Compound  Symmetry  Theory  Remark  Result
Ta2Pb  I4/mmm  MS2  -  mean density of states in a window of roughly ±0.2 eV centred on E<sub>F</sub> 0.419 states/eV per atom; ⟨v<sub>F</sub>⟩ 5.390 10⁵ m/s
AgPbF6  P-1  r²SCAN  doubtful: it relaxed to a cell whose proportions differ from the given one's by over 8%  mean density of states in a window of roughly ±0.2 eV centred on E<sub>F</sub> 0.528 states/eV per atom